Task: estimate the Boltzmann equation in PET-OMat, on a structure that the potential relaxed and DFT didn't result for F6 Mn1 Ni1 (R-3) (temperature: 300).
Answer: fractional contribution of the wave-like channel to κ_ph at room temperature from the BTE using a machine-learning potential (MLP) 4.24 %, relative contribution of four-phonon processes to the scattering of heat-carrying modes at room temperature, from the Boltzmann transport equation with a machine-learned potential 9.8 %, thermal-conductivity-weighted median phonon mean free path at room temperature from the BTE with a machine-learning interatomic potential 24.6 nm, lattice thermal conductivity along the a axis at room temperature from the Boltzmann transport equation with a machine learning interatomic potential 5.60 W m⁻¹ K⁻¹, BTE-calculated LTC along the b axis at room temperature using a machine-learning force field (MLFF) 5.60 W m⁻¹ K⁻¹ and c-axis lattice thermal conductivity at room temperature from the Boltzmann transport equation with a machine-learned potential 8.24 W m⁻¹ K⁻¹